Calculated properties

GGA-PBE predicts that the (11-20) surface of ZrWN2 (P-6m2) (3.7 Å film) has a surface energy of 1.26 J/m².